DFT results

Zr<sub>2</sub>N<sub>2</sub>Te (P6<sub>3</sub>/mmc) by HSE06 → volume 16.5 Å³ per atom
arsenopyrite-type RuAsS by r²SCAN (remark: without LO-TO splitting) → top optical phonon 447 cm⁻¹